Computed values

formula  symmetry  system  functional  remark  ⁹¹Zr Fermi contact term A_iso [MHz]
monoclinic ZrO2  P21/c  Ga on Zr's site next to a vacancy of O, charge 0, spin 1/2, on the O site with 3 Zr at a mean 2.09 Å, about C1 symmetry, nucleus: Zr with 6 O at 2.04 to 2.28 Å, 3.48 Å from the atom with the most spin  PBEsol on HSE06 geometries  hardly checked against measurements for such a metal; this charge is never the stable one; much of the isotropic part may be the PAW potential's error; the isotropic part is numerically unsure by about 3 MHz; the orbital term is left out, and may be large; the isotropic part lacks core polarization  -48.3